Computed values

[transition-state theory on ωB97M-V//r2SCAN+rVV10 (no better than guessing on published processes)] Si(110), with one H on each top Si atom versus amorphous SiO2 with 4.1 OH per nm², initial uptake of SiH4 with no inhibitor, precursor partial pressure 10 Pa (remark: r2SCAN+rVV10 missed its lab check on sticking probabilities; first steps on ideal surfaces, not a film's selectivity; one patch of a glass that a learned potential made; the slab has a lower form; this approach missed its lab check on selectivity; uptake on H-terminated Si(110) may be too low): log10 of the uptake rate on H-terminated Si(110) over that on SiO2 (400 °C) = -8.8, log10 of the uptake rate on H-terminated Si(110) over that on SiO2 (500 °C) = -7.4, log10 of the uptake rate on H-terminated Si(110) over that on SiO2 (600 °C) = -6.3